Computed values

K2AgAuSeS (space group Cm, #8) / r2SCAN / mean distance from S to its 3 nearest neighbours 2.488 Å / mean distance from Se to its 3 nearest neighbours 2.639 Å
Sn6Te4S5 (space group P1, #1) / r2SCAN+rVV10 / mean distance from S to its 3 nearest neighbours 2.702 Å